With r2SCAN, we obtain for a Zn atom (bonded to 4 O; 3.08 Å from the defect) at an O vacancy holding one H (charge -1; as H on metal; the missing O was bonded to 1 In and 3 Zn; nearest metals Zn at 1.3 Å, In at 2.0 Å, Zn at 2.1 Å, Zn at 2.3 Å and Zn at 3.1 Å) in amorphous ternary oxide containing indium and zinc in a mole ratio of 1 to 3 (remark: not checked against measurements; a learned potential made the glass; it may ionize in a larger cell; metals trap two of the electrons, and in HSE06 such forms are almost never as stable as charge +1; without the cell's charged background, about 0.2 eV higher per unit of positive charge; with the core hole its sign may differ) a Zn 1s binding energy shift in the initial-state approximation, relative to the Zn mean in the pristine film of 0.05 eV and a Zn 1s BE shift (initial state only, same atom, defective minus pristine) of 0.12 eV.
Calculations on a Zn atom (with a share of the trapped electrons; neighbours O at 1.93, 2.03 and 2.07 Å; nearest metal Zn at 2.40 Å; 1.83 Å from the defect) at an O vacancy (charge 0; the missing O was bonded to 1 Ga and 3 Zn; nearest metals Zn at 1.7 Å, Zn at 1.8 Å, Zn at 1.9 Å, Ga at 3.0 Å and Zn at 3.2 Å) in amorphous Ga-Zn oxide (Ga:Zn = 1:2) with r2SCAN (remark: not checked against measurements; a learned potential made the glass; includes a lasting rearrangement of the glass; with the core hole its sign may differ) yield a Zn 1s binding energy shift in the initial-state approximation, relative to the Zn mean in the pristine film of 0.58 eV and a Zn 1s BE shift (initial state only, same atom, defective minus pristine) of 0.34 eV.
Calculations on a Zn atom (bonded to 4 O; 3.32 Å from the defect) at an O vacancy holding two H (charge +2; as one H on metal and a hydroxyl; the missing O was bonded to 2 Ga and 1 Zn; nearest metals Ga at 1.8 Å, Ga at 2.1 Å, Zn at 2.5 Å, Ga at 2.9 Å and Ga at 3.1 Å) in amorphous Ga-Zn oxide (Ga:Zn = 5:1) with r2SCAN (remark: not checked against measurements; a learned potential made the glass; without the cell's charged background, about 0.2 eV higher per unit of positive charge; with the core hole its sign may differ) yield a Zn 1s binding energy shift in the initial-state approximation, relative to the Zn mean in the pristine film of 0.32 eV and a Zn 1s BE shift (initial state only, same atom, defective minus pristine) of 0.17 eV.
With r2SCAN, we obtain for a Zn atom (neighbours O at 1.92, 1.95, 2.02 and 2.17 Å; nearest metal Ga at 2.75 Å; 2.46 Å from the defect) at interstitial H (charge +1; as a hydroxyl; nearest metals Zn at 2.5 Å, Zn at 2.5 Å, In at 2.7 Å, In at 2.7 Å and In at 2.7 Å) in amorphous indium gallium zinc oxide with an atomic ratio of In:Ga:Zn = 1:1:2 (remark: not checked against measurements; a learned potential made the glass; includes a lasting rearrangement of the glass; without the cell's charged background, about 0.2 eV higher per unit of positive charge; with the core hole its sign may differ) a Zn 1s binding energy shift in the initial-state approximation, relative to the Zn mean in the pristine film of -0.10 eV and a Zn 1s BE shift (initial state only, same atom, defective minus pristine) of 0.61 eV.
Calculations on a Zn atom (bonded to 3 O; 3.49 Å from the defect) at an O vacancy holding one H (charge +1; as H on metal; the missing O was bonded to 4 Zn; nearest metals Zn at 1.8 Å, Zn at 1.9 Å, Zn at 2.6 Å, Zn at 2.7 Å and Zn at 3.1 Å) in amorphous ternary oxide containing gallium and zinc in a mole ratio of 1 to 5 with r2SCAN (remark: not checked against measurements; a learned potential made the glass; without the cell's charged background, about 0.2 eV higher per unit of positive charge; with the core hole its sign may differ) yield a Zn 1s binding energy shift in the initial-state approximation, relative to the Zn mean in the pristine film of 0.65 eV and a Zn 1s BE shift (initial state only, same atom, defective minus pristine) of -0.16 eV.
With r2SCAN, we obtain for a Zn atom (bonded to 4 O; 3.94 Å from the defect) at an O vacancy (charge 0; the missing O was bonded to 1 In and 3 Zn; nearest metals Zn at 1.5 Å, Zn at 1.7 Å, Zn at 1.8 Å, In at 2.8 Å and In at 2.9 Å) in amorphous ternary oxide containing indium and zinc in a mole ratio of 1 to 2 (remark: not checked against measurements; a learned potential made the glass; with the core hole its sign may differ) a Zn 1s binding energy shift in the initial-state approximation, relative to the Zn mean in the pristine film of 0.49 eV and a Zn 1s BE shift (initial state only, same atom, defective minus pristine) of 0.04 eV.
Calculations on a Zn atom (bonded to 4 O; 3.71 Å from the defect) at an O vacancy with one H 4.1 Å away (charge +1; as H on metal; the missing O was bonded to 2 Ga and 1 Zn; the metals nearest to the vacant site are Zn at 2.0 Å, Ga at 2.5 Å, Ga at 3.3 Å, In at 3.6 Å and In at 3.7 Å) in low-density non-crystalline InGaZnO$_{4}$ (mass density 4.75 g/cm³) with r2SCAN (remark: not checked against measurements; a learned potential made the glass; includes a lasting rearrangement of the glass; without the cell's charged background, about 0.2 eV higher per unit of positive charge; with the core hole its sign may differ) yield a Zn 1s binding energy shift in the initial-state approximation, relative to the Zn mean in the pristine film of 0.25 eV and a Zn 1s BE shift (initial state only, same atom, defective minus pristine) of -0.17 eV.
Calculations on a Zn atom (bonded to 3 O; 3.15 Å from the defect) at an O vacancy (charge 0; the missing O was bonded to 2 Ga and 1 Zn; nearest metals Ga at 1.5 Å, Ga at 1.7 Å, Zn at 2.6 Å, Zn at 3.2 Å and Ga at 3.6 Å) in amorphous ternary oxide containing gallium and zinc in a mole ratio of 2 to 1 with r2SCAN (remark: not checked against measurements; a learned potential made the glass; with the core hole its sign may differ) yield a Zn 1s binding energy shift in the initial-state approximation, relative to the Zn mean in the pristine film of 0.84 eV and a Zn 1s BE shift (initial state only, same atom, defective minus pristine) of 0.06 eV.
With r2SCAN, we obtain for a Zn atom (bonded to 4 O; 3.78 Å from the defect) at an O vacancy (charge +2; the missing O was bonded to 2 In and 1 Zn; nearest metals In at 2.3 Å, Zn at 2.6 Å, Zn at 2.8 Å, In at 2.9 Å and Zn at 3.2 Å) in amorphous indium gallium zinc oxide with an atomic ratio of In:Ga:Zn = 2:1:2 (remark: not checked against measurements; a learned potential made the glass; without the cell's charged background, about 0.2 eV higher per unit of positive charge; with the core hole its sign may differ) a Zn 1s binding energy shift in the initial-state approximation, relative to the Zn mean in the pristine film of 0.11 eV and a Zn 1s BE shift (initial state only, same atom, defective minus pristine) of 0.09 eV.
Calculations on a Zn atom (bonded to 4 O and 1 H; to 5 O without the defect; 1.96 Å from the defect) at interstitial H (charge -1; as H on metal; nearest metals In at 1.9 Å, Ga at 1.9 Å, Zn at 2.0 Å, Ga at 3.1 Å and Ga at 3.3 Å) in amorphous indium gallium zinc oxide with an atomic ratio of In:Ga:Zn = 1:3:2 with r2SCAN (remark: not checked against measurements; a learned potential made the glass; usually not the lowest form at this charge; without the cell's charged background, about 0.2 eV higher per unit of positive charge; with the core hole its sign may differ) yield a Zn 1s binding energy shift in the initial-state approximation, relative to the Zn mean in the pristine film of 0.30 eV and a Zn 1s BE shift (initial state only, same atom, defective minus pristine) of -0.07 eV.
Calculations on a Zn atom (neighbours O at 1.84, 1.88 and 1.89 Å; nearest metal Zn at 2.94 Å; 2.34 Å from the defect) at an O vacancy (charge +2; the missing O was bonded to 1 In and 3 Zn; nearest metals Zn at 2.2 Å, In at 2.3 Å, Zn at 2.3 Å, Zn at 2.9 Å and Zn at 3.7 Å) in amorphous In-Ga-Zn oxide (In:Ga:Zn = 5:1:6) with r2SCAN (remark: not checked against measurements; a learned potential made the glass; includes a lasting rearrangement of the glass; without the cell's charged background, about 0.2 eV higher per unit of positive charge; with the core hole its sign may differ) yield a Zn 1s binding energy shift in the initial-state approximation, relative to the Zn mean in the pristine film of 1.02 eV and a Zn 1s BE shift (initial state only, same atom, defective minus pristine) of 1.06 eV.
Calculations on a Zn atom (bonded to 4 O; 2.92 Å from the defect) at an O vacancy holding one H (charge +1; as H on metal; the missing O was bonded to 2 In, 1 Ga and 1 Zn; nearest metals In at 2.0 Å, In at 2.1 Å, Ga at 2.7 Å, Zn at 2.9 Å and Zn at 3.0 Å) in amorphous In-Ga-Zn oxide (In:Ga:Zn = 3:2:1) with r2SCAN (remark: not checked against measurements; a learned potential made the glass; without the cell's charged background, about 0.2 eV higher per unit of positive charge; with the core hole its sign may differ) yield a Zn 1s binding energy shift in the initial-state approximation, relative to the Zn mean in the pristine film of 0.01 eV and a Zn 1s BE shift (initial state only, same atom, defective minus pristine) of 0.15 eV.
Calculations on a Zn atom (neighbours O at 1.89, 1.96 and 1.97 Å; H at 1.73 Å; nearest metal In at 2.98 Å; 1.73 Å from the defect) at interstitial H (charge -1; as H on metal; nearest metals Zn at 1.7 Å, In at 2.1 Å, In at 2.2 Å, In at 3.0 Å and In at 3.0 Å) in amorphous In-Zn oxide (In:Zn = 2:1) with r2SCAN (remark: not checked against measurements; a learned potential made the glass; usually not the lowest form at this charge; without the cell's charged background, about 0.2 eV higher per unit of positive charge; with the core hole its sign may differ) yield a Zn 1s binding energy shift in the initial-state approximation, relative to the Zn mean in the pristine film of 0.23 eV and a Zn 1s BE shift (initial state only, same atom, defective minus pristine) of 0.14 eV.
Calculations on a Zn atom (bonded to 4 O; 3.49 Å from the defect) at an O vacancy (charge +2; the missing O was bonded to 2 In and 1 Zn; nearest metals Zn at 2.1 Å, In at 2.4 Å, In at 2.8 Å, Zn at 3.1 Å and Zn at 3.1 Å) in amorphous In-Ga-Zn oxide (In:Ga:Zn = 2:1:3) with r2SCAN (remark: not checked against measurements; a learned potential made the glass; includes a lasting rearrangement of the glass; without the cell's charged background, about 0.2 eV higher per unit of positive charge; with the core hole its sign may differ) yield a Zn 1s binding energy shift in the initial-state approximation, relative to the Zn mean in the pristine film of -0.34 eV and a Zn 1s BE shift (initial state only, same atom, defective minus pristine) of -0.11 eV.
Calculations on a Zn atom (bonded to 4 O; to 5 O without the defect; 3.92 Å from the defect) at interstitial H (charge -1; as H on metal; nearest metals Ga at 1.9 Å, In at 1.9 Å, Ga at 3.0 Å, Ga at 3.2 Å and Ga at 3.3 Å) in amorphous indium gallium zinc oxide with an atomic ratio of In:Ga:Zn = 2:3:1 with r2SCAN (remark: not checked against measurements; a learned potential made the glass; usually not the lowest form at this charge; without the cell's charged background, about 0.2 eV higher per unit of positive charge; with the core hole its sign may differ) yield a Zn 1s binding energy shift in the initial-state approximation, relative to the Zn mean in the pristine film of 0.16 eV and a Zn 1s BE shift (initial state only, same atom, defective minus pristine) of -0.02 eV.
With r2SCAN, we obtain for a Zn atom (bonded to 4 O; 3.84 Å from the defect) at an O vacancy (charge 0; the missing O was bonded to 4 Zn; nearest metals Zn at 1.7 Å, Zn at 1.7 Å, Zn at 1.8 Å, Zn at 2.4 Å and Zn at 3.2 Å) in amorphous In-Zn oxide (In:Zn = 1:5) (remark: not checked against measurements; a learned potential made the glass; with the core hole its sign may differ) a Zn 1s binding energy shift in the initial-state approximation, relative to the Zn mean in the pristine film of 0.19 eV and a Zn 1s BE shift (initial state only, same atom, defective minus pristine) of 0.03 eV.
Calculations on a Zn atom (bonded to 4 O; 3.22 Å from the defect) at an O vacancy holding two H (charge +2; as one H on metal and a hydroxyl; the missing O was bonded to 2 Ga and 1 Zn; nearest metals Ga at 1.9 Å, Ga at 2.2 Å, Zn at 2.6 Å, Ga at 3.0 Å and Ga at 3.6 Å) in amorphous indium gallium zinc oxide with an atomic ratio of In:Ga:Zn = 1:4:1 with r2SCAN (remark: not checked against measurements; a learned potential made the glass; without the cell's charged background, about 0.2 eV higher per unit of positive charge; with the core hole its sign may differ) yield a Zn 1s binding energy shift in the initial-state approximation, relative to the Zn mean in the pristine film of 0.22 eV and a Zn 1s BE shift (initial state only, same atom, defective minus pristine) of 0.23 eV.
With r2SCAN, we obtain for a Zn atom (bonded to 4 O; 3.64 Å from the defect) at interstitial H (charge -1; as H on metal; nearest metals Zn at 1.6 Å, Zn at 1.7 Å, Ga at 2.8 Å, Ga at 3.3 Å and Zn at 3.4 Å) in amorphous ternary oxide containing gallium and zinc in a mole ratio of 1 to 1 (remark: not checked against measurements; a learned potential made the glass; usually not the lowest form at this charge; includes a lasting rearrangement of the glass; without the cell's charged background, about 0.2 eV higher per unit of positive charge; with the core hole its sign may differ) a Zn 1s binding energy shift in the initial-state approximation, relative to the Zn mean in the pristine film of -0.15 eV and a Zn 1s BE shift (initial state only, same atom, defective minus pristine) of 0.17 eV.
With r2SCAN, we obtain for a Zn atom (bonded to 4 O; 2.90 Å from the defect) at interstitial H (charge +1; as a hydroxyl; nearest metals Zn at 2.4 Å, Ga at 2.5 Å, In at 2.7 Å, Zn at 2.8 Å and Zn at 2.9 Å) in amorphous indium gallium zinc oxide with an atomic ratio of In:Ga:Zn = 1:2:1 (remark: not checked against measurements; a learned potential made the glass; without the cell's charged background, about 0.2 eV higher per unit of positive charge; with the core hole its sign may differ) a Zn 1s binding energy shift in the initial-state approximation, relative to the Zn mean in the pristine film of 0.27 eV and a Zn 1s BE shift (initial state only, same atom, defective minus pristine) of -0.04 eV.
Calculations on a Zn atom (bonded to 5 O; 2.48 Å from the defect) at interstitial H (charge -1; as a hydroxyl; nearest metals In at 2.3 Å, Zn at 2.5 Å, In at 2.5 Å, In at 2.7 Å and Zn at 3.0 Å) in amorphous indium gallium zinc oxide with an atomic ratio of In:Ga:Zn = 5:1:3 with r2SCAN (remark: not checked against measurements; a learned potential made the glass; metals trap two of the electrons, and in HSE06 such forms are almost never as stable as charge +1; includes a lasting rearrangement of the glass; without the cell's charged background, about 0.2 eV higher per unit of positive charge; with the core hole its sign may differ) yield a Zn 1s binding energy shift in the initial-state approximation, relative to the Zn mean in the pristine film of 0.10 eV and a Zn 1s BE shift (initial state only, same atom, defective minus pristine) of 0.12 eV.
With r2SCAN, we obtain for a Zn atom (bonded to 4 O; 2.93 Å from the defect) at interstitial H (charge -1; as H on metal; nearest metals In at 1.8 Å, Zn at 1.9 Å, In at 2.8 Å, Zn at 2.9 Å and In at 2.9 Å) in amorphous In-Zn oxide (In:Zn = 5:1) (remark: not checked against measurements; a learned potential made the glass; usually not the lowest form at this charge; without the cell's charged background, about 0.2 eV higher per unit of positive charge; with the core hole its sign may differ) a Zn 1s binding energy shift in the initial-state approximation, relative to the Zn mean in the pristine film of 0.13 eV and a Zn 1s BE shift (initial state only, same atom, defective minus pristine) of -0.06 eV.
With r2SCAN, we obtain for a Zn atom (bonded to 4 O; 3.26 Å from the defect) at an O vacancy (charge 0; the missing O was bonded to 4 In; nearest metals In at 1.4 Å, In at 2.0 Å, In at 2.4 Å, In at 2.5 Å and Zn at 3.3 Å) in amorphous In-Zn oxide (In:Zn = 1:1) (remark: not checked against measurements; a learned potential made the glass; with the core hole its sign may differ) a Zn 1s binding energy shift in the initial-state approximation, relative to the Zn mean in the pristine film of 0.32 eV and a Zn 1s BE shift (initial state only, same atom, defective minus pristine) of 0.03 eV.